{"formula": "Pd2CaSi2", "sg": "I4/mmm, #139", "case": "neutral vacancy on the Pd sublattice, periodic cell with 25 atoms", "xc": "PBEsol", "mean outward shift of the defect site's first shell of neighbours [Å]": -0.092, "largest shift of a host atom [Å]": 0.102}
{"formula": "CuPt-ordered InP0.5As0.5", "case": "neutral As-on-P antisite defect, periodic cell with 28 atoms", "xc": "r2SCAN", "mean outward shift of the defect site's first shell of neighbours [Å]": 0.061, "largest shift of a host atom [Å]": 0.062}
{"formula": "ordered Hf0.5Ti0.5Ga2", "sg": "I-4m2, #119", "case": "neutral Ga-on-Ti antisite defect, periodic cell with 24 atoms", "xc": "PBE", "mean outward shift of the defect site's first shell of neighbours [Å]": 0.007, "largest shift of a host atom [Å]": 0.119}
{"formula": "HfTiN2", "sg": "Pmmn", "case": "neutral N vacancy (next to 2 Hf and 4 Ti), 32-atom cell", "xc": "PBEsol", "mean outward shift of the defect site's first shell of neighbours [Å]": 0.076, "largest shift of a host atom [Å]": 0.111}
{"formula": "ordered InP0.25As0.25Sb0.5", "sg": "P3m1, #156", "case": "neutral Sb-on-As antisite defect, (0001) biaxial strain ε = -0.75% (indexed on the ordered crystal's axes), 32 atoms per cell", "xc": "PBEsol", "mean outward shift of the defect site's first shell of neighbours [Å]": 0.118, "largest shift of a host atom [Å]": 0.122}
{"formula": "2H-WSe2", "sg": "P6_3/mmc, #194", "case": "neutral vacancy on the W sublattice, periodic cell with 24 atoms", "xc": "rev-vdW-DF2", "mean outward shift of the defect site's first shell of neighbours [Å]": -0.027, "largest shift of a host atom [Å]": 0.057}
{"formula": "CaMgH4", "sg": "P21/m", "case": "neutral Ca vacancy, 24-atom cell", "xc": "PBE", "mean outward shift of the defect site's first shell of neighbours [Å]": 0.494, "largest shift of a host atom [Å]": 1.955}
{"formula": "AlFeLa2O6", "sg": "R-3, #148", "case": "neutral Fe-on-La antisite defect, periodic cell with 40 atoms", "xc": "PBE", "remark": "not the ground state", "mean outward shift of the defect site's first shell of neighbours [Å]": -0.397, "largest shift of a host atom [Å]": 0.408}